First-principles data

Q: What does N12 give for ordered La4SbSe0.5S2.5 (Fmmm) (remark: doubtful: it includes the strain energy of another functional's geometry)?
A: The mixing energy relative to La4SbSe3 and La4SbS3 in the Pmmm structure is 9.891 meV/atom.